Calculated properties

Crystal; Space group; Case; Theory; Oxygen–oxygen bond distance in the defect centre [angstrom]
alpha-quartz SiO2; P3221; Ge on Si's site next to interstitial O, charge +2, C1 symmetry; RPBE at r2SCAN's lattice; 1.244